Calculated properties

At the r2SCAN+rVV10 level, L12-ordered PdFe₃ shows a magnetic moment per atom of 2.3 μB/atom.
At the DFT-LDA level, CrSSe (P3m1) (under biaxial strain of -4.5% in the (0001) plane) shows a magnetic moment per atom of 0.7 μB/atom.
At the GGA-PBE level, CoCdO3 (Pnma) shows a magnetic moment per atom of 0.3 μB/atom.
According to GGA-PBEsol, rock-salt HoBi (remark: not the ground state) has a magnetic moment per atom of 1.9 μB/atom.
Experimentally, unstrained Mn3SnN (perovskite, Pm-3m) has a saturation moment per atom of 0.396 μB (ferromagnetic, per Mn atom). At the optB88-vdW level, Mn₃SnN (R3̄m) (under biaxial strain of +2.4% in the (0001) plane) shows a magnetic moment per atom of 0.0 μB/atom.
At the vdW-DF-cx level, CoPd2Ni3 (Amm2) (-3.6% biaxial strain in the (001) plane, other dimensions held) shows a magnetic moment per atom of 0.7 μB/atom.
Measurements on PtNi3 (Pm-3m) find a saturation moment per atom of 0.38 μB (Cu3Au type (L1_2), ordered, annealed, ordered; extrapolated to 0 K). According to GGA-PBEsol, L12 PtNi₃ has a magnetic moment per atom of 0.6 μB/atom.
At the GGA-PBE level, ferberite (FeWO₄) (P2/c) shows a magnetic moment per atom of 0.7 μB/atom.
According to GGA-PBEsol, a free-standing 2D crystal of Fe₂SbPSe₆ (lattice fixed to that of Mn₂SbPSe₆) has a magnetic moment per atom of 0.2 μB/atom.
At the WC level, Cr2HfZrN4 (Cmmm) (-4.5% biaxial strain in the (001) plane, other dimensions held) shows a magnetic moment per atom of 0.7 μB/atom.
When unstrained Ni3Fe (Cu3Au type, Pm-3m) is measured, the saturation moment per atom is 1.2 μB (0 K, ordered state). According to revPBE, Ni₃Fe (C2/m) (under biaxial strain of +1% in the (001) plane, other dimensions fixed) has a magnetic moment per atom of 1.2 μB/atom.
At the HSE level, CrNbO4 (Cmmm) (spins ferromagnetic) shows a magnetic moment per atom of 0.5 μB/atom.